Computed values

| formula | symmetry | case | functional | energy relative to the ferromagnetically initialized state [meV per Fe atom] |
|---|---|---|---|---|
| BaLa$_{2}$FeS$_{5}$ | I4/mcm, no. 140 | non-spin-polarized | DFT (PBEsol) | 755.1 |